At the r2SCAN+U level, Ba4Mn4SiO3(PO4)(P2O7)3 [P1, no. 1] shows a heat of formation of -2.80 eV/atom. At the r2SCAN level, the (120) facet of zirconium phosphide (Zr3P) [P42/n, no. 86] shows a workfunction of 3.50 eV. At the r2SCAN+rVV10 level, In3TiSe3S2 [Pm, no. 6] (remark: the magnetic order is undecided) shows a maximum atomic magnetic moment μ_max of 0.72 μB, a μ_0M of 0.04 T and a magnitude of the spin polarisation of the Fermi-level density of states of 62 %. According to r2SCANh, zinc beryllium sulfide (ZnBeS2) [R3m, no. 160] has a heat of formation of -1.08 eV/atom. According to r2SCAN, gallium molybdenum oxide (GaMoO2) [P2/c, no. 13] has a magnetic moment of 0.00 μ_B/atom. At the r2SCAN level, the (10-1) facet of sodium copper oxide (NaCu2O4) [P2/c, no. 13] shows an E_vac − E_VBM of 5.94 eV. At the r2SCAN+rVV10 level, rhenium technetium iodide (Re2TcI9) [P21/m, no. 11] shows a mean atomic volume of 36.5 Å³/atom. At the PET-OMat level, Sc2Fe2RuAl intermetallic [Cmcm, no. 63] (temperature: 1600) shows a thermal expansion anisotropy (α_max − α_min along the cell axes) from 300 K to 1600 K in MD with a universal potential of 5.1 ×10⁻⁶ K⁻¹. At the r2SCAN level, iron gallium antimonide (Fe4GaSb) [P3m1, no. 156] shows a maximum atomic magnetic moment μ_max of 2.90 μB, a μ_0M of 1.38 T, a magnitude of the spin polarisation of the Fermi-level density of states of 61 % and an energy gain of the FM state over the most stable alternative spin configuration of 7.7 meV per magnetic atom. At the r2SCAN level, vanadium telluride (V3Te) [Pm-3n, no. 223] shows a computed E_g of 0.00 eV. According to r2SCAN, the (101) facet of LiTa3Ru4 intermetallic [I4/mmm, no. 139] has a specific surface energy of 2.83 J/m2. According to PBEsol, calcium magnesium silicide (Ca2MgSi3) [Pnnm, no. 58] has a ρ of 2.45 g/cm^3 and a DOS(E_F) of 0.19 per eV per atom. At the r2SCAN+rVV10 level, K9Sb3H5F [P4mm, no. 99] shows a heat of formation of -0.72 eV/atom. At the r2SCAN+rVV10 level, Rb15Ag8Tb8CuCl48 [R3m, no. 160] shows a mean atomic volume of 29.6 Å³/atom. According to HSE06, Mg3Al4As6S8Cl2 [P-3m1] has a computed E_g of 2.18 eV. According to r2SCAN+rVV10, KYHgTe3 [Cmcm] has a computed E_g of 1.24 eV. At the r2SCAN level, strontium aluminum telluride (SrAl2Te4) [I422, no. 97] shows a bulk modulus of 27 GPa. At the r2SCAN level, BaAlSiO4F [P21/c, no. 14] shows a ρ of 3.81 g/cm^3, an energy relative to competing phases of 78 meV per atom and a cohesive energy (E_coh) of 6.19 eV/atom. At the r2SCAN level, hafnium tantalum carbide (HfTaC2) [Fd-3m, no. 227] shows a mean atomic volume of 11.7 Å³/atom. At the r2SCAN level, NiHf11O24 [P-1] shows a bulk modulus of 219 GPa. According to HSE06, the neutral V_O defect in Gd2Pd2O7 pyrochlore (under oxygen-rich conditions) has a defect formation enthalpy ΔH_f of 1.91 eV. At the r2SCAN+rVV10 level, lithium silver bismuth selenide (Li3AgBi4Se8) [R-3m, no. 166] shows a ρ of 6.86 g/cm^3, an energy relative to competing phases of 4 meV per atom and a cohesive energy (E_coh) of 3.18 eV/atom. At the r2SCAN level, calcium zinc oxide (Ca3ZnO4) [P2/m, no. 10] shows a ρ of 3.85 g/cm^3, an energy relative to competing phases of 60 meV per atom and a cohesive energy (E_coh) of 5.15 eV/atom. At the r2SCAN+U level, Cs4Fe5Ge4Si3O24 [P-1, no. 2] shows a computed E_g of 1.08 eV.